## anatase TiO2 with 1 Sr for Ti and 2 F for O in 16 formula units, lowest arrangement found, stress-free, space group P-4m2, the ideal anatase cell's axes a ≤ b
PBEsol results
remark: the same calculation in r2SCAN+rVV10 missed its lab check
wavenumber of the soft transverse optical phonon polarised along a: 237 1/cm
polar soft-mode frequency ω_SM along b: 237 1/cm
soft-mode frequency (E ∥ c): 298 1/cm
a-axis soft-mode contribution normalized to the a-axis ionic dielectric constant: 0.38
proportion of the ionic dielectric response along b arising from the soft phonon: 0.38
relative contribution of the soft mode to the lattice dielectric constant along c: 0.46

## amorphous In-Ga oxide (In:Ga = 3:1), O atom (of a hydroxyl; neighbours In at 2.18 Å (which has 6 O), In at 2.23 Å (6 O), In at 2.30 Å (5 O); H at 0.994 Å; 0.99 Å from the defect) at interstitial H (charge -1; as a hydroxyl; nearest metals In at 2.7 Å, In at 2.7 Å, In at 2.7 Å, In at 2.8 Å and In at 2.9 Å)
HSE06 ΔSCF on r2SCAN geometries results
remark: a learned potential made the glass; it may ionize in a larger cell; metals trap two of the electrons, and in HSE06 such forms are almost never as stable as charge +1; without the cell's charged background, about 0.2 eV higher per unit of positive charge
O 1s XPS binding energy shift vs. the mean over O atoms in the defect-free film: 0.80 eV

## reaction C2H6* → 2 CH3* on Si-terminated hexagonal MoSi2(10-11)
harmonic transition-state theory on optB88-vdW//rev-vdW-DF2 results
remark: the same calculation in rev-vdW-DF2 missed its lab check on barriers; only an estimate, as no saddle converged
log10(k_f/s⁻¹) at 200 °C: -12.1
log10(k_f/s⁻¹) at 300 °C: -7.8
log10(k_f/s⁻¹) at 400 °C: -4.8
base-10 logarithm of the per-site reverse rate constant in s⁻¹ at 300 °C and unit coverages: -10.9
base-10 logarithm of the reactive sticking coefficient at 300 °C: -19.2

## SiHCl3 on Si(100)-(2×1) with each dimer atom capped by a single F, intact molecule, surface coverage 0.85 nm^-2
ωB97M-V//r2SCAN+rVV10 results
remark: not checked against measurements; at best metastable, as a reacted form is lower in r2SCAN+rVV10
binding energy to the surface (negative if bound): -0.35 eV

## hydroxylated α-Al2O3(0001), with 15.3 bridging OH per nm², reaction (O)2AlCl* + H2O → (O)2Al(OH)* + HCl (co-reactant's ligand exchange; following O-H* + AlCl3 → O-AlCl2* + HCl and then O-H* + O-AlCl2* → (O)2AlCl* + HCl; the grafted Al is bonded to two O and one OH of the surface), 1.37 nm² cell
transition-state theory on ωB97M-V//r2SCAN+rVV10 results
remark: r2SCAN+rVV10 missed its lab check on barriers; the products lie above the transition state; the saddle may be that of another motion
base-10 logarithm of the per-site rate (s⁻¹, per free site) of barrier crossing from the gas at 1 Torr and 100 °C: 2.3
base-10 logarithm of the per-site rate (s⁻¹, per free site) of barrier crossing from the gas at 1 Torr and 200 °C: 2.2
base-10 logarithm of the per-site rate (s⁻¹, per free site) of barrier crossing from the gas at 1 Torr and 300 °C: 2.2
base-10 logarithm of the per-site rate (s⁻¹, per free site) of barrier crossing from the gas at 1 Torr and 400 °C: 2.2
log10 k (s⁻¹) for barrier crossing from the adsorbed state, 100 °C: 4.7
log10 k (s⁻¹) for barrier crossing from the adsorbed state, 200 °C: 6.3

## aqueous [VCl(H2O)5]⁺, octahedral, quartet
ωB97M-V/SMD//B3LYP-D4 with no outer waters results
ε_HOMO: -7.614 eV
lowest unoccupied MO energy (orbital may be spatially diffuse): 0.385 eV
ΔE_solv (continuum model): -383.3 kJ/mol
dipole moment about the center of mass: 15.39 D

## gaseous TeOBr2, name: dibromooxotellurium
CCSD(T)//ωB97X-D3(BJ) results
remark: not checked against measurements
ionisation energy (vertical): 10.32 eV
IE_ad: 10.10 eV
EA_vert: 1.10 eV
adiabatic electron affinity EA_ad: 2.75 eV
vertical detachment energy (VDE) of the anion: 3.99 eV

## gas-phase reaction SiH3(NHMe) → SiH2 + MeNH2
ωB97M(2)//PBE0-D3(BJ) results
remark: not checked against measurements
ΔH_298K for the reaction: 274.3 kJ/mol

## clean (100) surface of TiN, reaction [CH3O]* + Ru(EtCp)2 → EtCp* + [CH3O]Ru(EtCp) (Ru(EtCp)2 = bis(ethylcyclopentadienyl)ruthenium) at a full inhibitor layer of trimethoxy(propyl)silane (bound by Si(nPr)(OMe)3 → SiC5H13O2* + CH3O*; 1.7 per nm²), at a gas pressure of 10 Pa, in a 1.78 nm² simulation cell
transition-state theory on optB88-vdW//r2SCAN+rVV10 results
remark: not checked against measurements; from a constrained structure, not a true saddle; its electronic state is in doubt; with estimated vibrations
lg(k/s⁻¹) for the reaction starting from the adsorbed state, 250 °C: -43.8

## gas-phase dissociation InMe2(O2CH) → InMe(O2CH) + CH3
ωB97M-V//ωB97X-D3(BJ) results
remark: not checked against measurements
dissociation energy at 0 K: 2.82 eV

## clean (001)-oriented C54 TiSi2 surface, surface Ti atom (bonded to H and 8 Si, and to Ge of the adsorbate; level with the adsorbate-free surface's top heavy atom; one of 2 alike) beside intact adsorbed GeH4, surface coverage 0.64 nm⁻²
RPBE ΔSCF on r2SCAN+rVV10 geometries results
remark: its lab check passed, but had no case like this; the thin slab distorts; the surface is metastable, as it has a lower form; partly dissociated, with a bond stretched by over 18%; at best metastable, as a reacted form is lower
E_B(Ti 2p3/2) − E_B(substrate Ti 2p3/2): 0.57 eV

## model SiOCH: methylated a-SiO2, 2.8 Si-CH3 nm⁻², 1.4 OH nm⁻², Ge2H6 adsorbed, in-plane cell area 1.45 nm²
transition-state theory on optB88-vdW//r2SCAN+rVV10 results
remark: not checked against measurements; one patch of a glass that a learned potential made; the slab may have a lower form
activation energy of non-dissociative desorption at 250 °C (Arrhenius): 0.50 eV
log10 of the molecular desorption rate constant in s⁻¹ at 150 °C: 9.7
log10 of the molecular desorption rate constant in s⁻¹ at 250 °C: 10.9
log10 of the molecular desorption rate constant in s⁻¹ at 350 °C: 11.7
log10 of the molecular desorption rate constant in s⁻¹ at 450 °C: 12.2

## gaseous GeF, name: fluorogermylidyne radical
PBE0-D3(BJ)//ωB97X-D3(BJ) results
remark: not checked against measurements
ionisation energy (vertical): 7.66 eV
IE_ad: 7.57 eV
EA_vert: 0.97 eV
adiabatic electron affinity EA_ad: 1.04 eV
vertical detachment energy (VDE) of the anion: 1.12 eV

## the gas-phase reaction TiF4 → TiF3 + F
a collision-limit estimate on ωB97M-V//PBE0-D3(BJ) results
remark: not checked against measurements
log10 of an upper bound on the high-pressure rate constant in s⁻¹ at 200 °C: -41.8
log10 of an upper bound on the high-pressure rate constant in s⁻¹ at 300 °C: -31.4
log10 of an upper bound on the high-pressure rate constant in s⁻¹ at 400 °C: -24.1

## Ca-alloyed SrTiO3 perovskite with 4 Ca on the Sr sublattice per 8 formula units, (111) epilayer at 0% biaxial strain, single SQS cell of P1 symmetry
HSE06 on r2SCAN+rVV10 geometries results
remark: not checked against measurements
calculated energy gap: 3.6 eV

## gaseous Sn(NCO)4, name: tetrakis(isocyanato)tin
ωB97M-V without VV10//ωB97X-D3(BJ) results
remark: not checked against measurements
mean static electronic polarizability ⟨α⟩: 17.1 Å3

## InGaZnO4 in a low-density amorphous state at 4.75 g/cm³, In atom (neighbours O at 2.07, 2.08, 2.09, 2.26 and 2.49 Å; nearest metal Ga at 3.21 Å; 2.81 Å from the defect) at interstitial H (charge +1; as a hydroxyl; nearest metals In at 2.7 Å, In at 2.8 Å, Zn at 2.9 Å, In at 3.2 Å and In at 3.6 Å)
LAK on r2SCAN geometries results
remark: such values missed their lab check, which had only other elements; a learned potential made the glass; includes a lasting rearrangement of the glass
¹¹⁵In C_Q: 297 MHz
η_Q: 0.72

## gaseous CrBr2, name: chromium dibromide
PBE0-D3(BJ)//ωB97X-D3(BJ) results
remark: not checked against measurements; an electronic state is unsure
vertical detachment energy (VDE) of the anion: 2.93 eV

## gaseous Si(SH)2⁻, doublet, anion of: bis(sulfanyl)silicon
ωB97X-D3(BJ) results
ZPE: 0.500 eV
lowest vibrational frequency in the harmonic approximation: 159 1/cm
highest normal-mode frequency (harmonic): 2713 1/cm

## the gas-phase reaction MoOCl4 + HOSiH2OSiH2OH → MoO(OSiH2OSiH2OH)Cl3 + HCl, second reactant: a molecular model of a pair of neighbouring silanols; surface modeled: silica
ωB97M-V//ωB97X-D3(BJ) results
remark: not checked against measurements; the new group bends back onto the metal, which a surface may not allow
298 K reaction enthalpy: -66.1 kJ/mol
ΔG_rxn (100 °C, 1 bar): -46.4 kJ/mol
ΔG_rxn (200 °C, 1 bar): -41.6 kJ/mol
ΔG_rxn (300 °C, 1 bar): -37.0 kJ/mol
ΔG_rxn (400 °C, 1 bar): -32.5 kJ/mol

## 5-layer MoSe2 slab with the stacking sequence AbA-CaC-AbA-CaC-AbA, stacking written from the bottom layer up, anion sites capitalized
optB86b-vdW results
remark: not checked against measurements
⟨φ⟩_2 − ⟨φ⟩_1 (layer averages of the electrostatic potential at the atoms, numbered from the lowest layer): 58.0 mV
⟨φ⟩_3 − ⟨φ⟩_2 (layer averages of the electrostatic potential at the atoms, numbered from the lowest layer): -47.5 mV
⟨φ⟩_4 − ⟨φ⟩_3 (layer averages of the electrostatic potential at the atoms, numbered from the lowest layer): 47.5 mV
⟨φ⟩_5 − ⟨φ⟩_4 (layer averages of the electrostatic potential at the atoms, numbered from the lowest layer): -58.0 mV

## a-Ga2O3, Ga atom (bonded to 5 O; to 4 O without the defect; 3.32 Å from the defect) at an O vacancy (charge 0; the missing O was bonded to 3 Ga; nearest metals Ga at 1.5 Å, Ga at 1.6 Å, Ga at 2.5 Å, Ga at 3.3 Å and Ga at 3.3 Å)
r2SCAN results
remark: not checked against measurements; a learned potential made the glass; with the core hole its sign may differ
initial-state contribution to the Ga 1s binding energy shift from the average over Ga atoms in the defect-free film: -0.09 eV
initial-state gallium 1s core-electron binding energy minus that of the same atom without the defect: -0.04 eV

## amorphous InGaZnO_x (In/Ga/Zn molar ratio 1/2/1), O atom (neighbours Ga at 1.81 Å (which has 4 O), Zn at 1.95 Å (4 O), In at 2.28 Å (4 O); 3.19 Å from the defect) at an O vacancy (charge 0; the missing O was bonded to 1 In and 2 Ga; nearest metals Ga at 1.4 Å, In at 1.7 Å, Ga at 2.9 Å, Zn at 3.3 Å and Ga at 3.4 Å), convolved with a 1 eV broadening function, energies calibrated on the observed peak of ZnO
r2SCAN with a full core hole results
remark: such values missed their lab check; a learned potential made the glass
oxygen K-edge XAS onset (0.25 Mb cross-section threshold): 531.42 eV
E_centroid (O K-edge XAS, 528–548 eV): 538.34 eV
O K-edge XAS peak position (1st of 2 peaks): 537.0 eV
O K-edge absorption peak energy (2nd of 2 peaks): 545.5 eV

## Al in Fm-3m, cleavage through a sheet of Ca on Al sites in the (111) plane, 3.63 Ca per nm² or 1 per 4 primitive cells of the plane, neutral cell, cut between atomic planes 2.30 Å apart
r2SCAN results
remark: not checked against measurements
change in unrelaxed cleavage energy per Ca atom with respect to the pristine crystal: -0.37 eV
theoretical cohesive strength for rigid-block separation: 11.6 GPa
change in peak cohesive stress (σ_max − σ_max,pure)/σ_max,pure: -15.0 %